Simulation summary

CeCu4Ag (F-43m), (111) surface
functional: r²SCAN
remark: on the Cu side of (111), C next to Ce, H to Cu
r2SCAN dissociative adsorption energy of CH4 (adjacent fragments): 0.43 eV

TaHfC2(10-14) surface (#166)
functional: r²SCAN
remark: on (10−14), nearest to C and Hf
r2SCAN dissociative adsorption energy of CH4 (adjacent fragments): 0.78 eV

Cu3IrMg2(10-11) surface (#166)
functional: r²SCAN
remark: on (10−11), next to Cu and Mg
r2SCAN dissociative adsorption energy of CH4 (adjacent fragments): 0.22 eV

Sc3Hf2Ge3 (P63/mcm), (0001) surface
functional: r²SCAN
remark: on the Hf side of (0001), C next to Hf, H to Hf and Sc
r2SCAN dissociative adsorption energy of CH4 (adjacent fragments): -1.46 eV

ScNiP (Pnma), (210) surface
functional: r²SCAN
remark: on (210), C next to Ni, H to Ni and Sc
r2SCAN dissociative adsorption energy of CH4 (adjacent fragments): 0.33 eV

NiScGe(101) surface (#62)
functional: r²SCAN
remark: on (101), nearest to Ni
r2SCAN dissociative adsorption energy of CH4 (adjacent fragments): -0.94 eV

GaPtSc(210) surface (#62)
functional: r²SCAN
remark: on (210), nearest to Pt and Sc
r2SCAN dissociative adsorption energy of CH4 (adjacent fragments): 0.01 eV

Ta4GaTe8(11-20) surface (#160)
functional: r²SCAN
remark: on (11−20), next to Ta
r2SCAN dissociative adsorption energy of CH4 (adjacent fragments): 0.17 eV